crystal	symmetry	case	method	remark	result
ZnRu2La6(010)	C2/m, monoclinic	thickness t = 5.2 Å	HSE	-	density of states within about 0.2 eV of the Fermi energy 0.711 states/eV per atom
half-Heusler PdMgSb(110)	F-43m, cubic	thickness t = 15.5 Å	DFT-LDA	doubtful	density of states within about 0.2 eV of the Fermi energy 0.434 states/eV per atom
In2Zn2Au4Ca3	P-3m1, trigonal	neutral native Zn interstitial, 33-site supercell, all Δμ = 0 relative to the elemental phases	AM05	doubtful: it includes the strain energy of another functional's geometry	formation energy E_f -0.2 eV
AlTa2O6(100)	P4_2/mnm, tetragonal	thickness t = 9.3 Å	r²SCAN	-	VBM depth below vacuum 5.0 eV